Computed values

We ran DFT-PBE on an Al2PAs(11-20) slab (R3m, rhombohedral) (9.9 Å slab) and found that its ionization potential is 5.48 eV.